## bilayer of α-In2Se3-type Ga2S3 (fourfold side down) sliding from AbBcA BaAcB to AbBcA CbBaC stacking, sites lettered from the bottom, anions in capitals
optB86b-vdW results
remark: not checked against measurements
a (fixed at the monolayer value): 3.610 angstrom
change in the electrostatic potential jump, upper minus lower vacuum: -40.2 mV
switchable 2D polarization (half the absolute change in out-of-plane dipole moment per unit area): 0.178 pC/m

## bilayer of H-WSTe (S-W-Te from the bottom) on WSe2 sliding from AbA BaB to AbA CbC stacking, sites lettered from the bottom, anions in capitals, strained to a common lattice
optB86b-vdW results
remark: not checked against measurements
unit-cell parameter: 3.320 angstrom
change in the electrostatic potential jump, upper minus lower vacuum: -34.5 mV
switchable 2D polarization (half the absolute change in out-of-plane dipole moment per unit area): 0.153 pC/m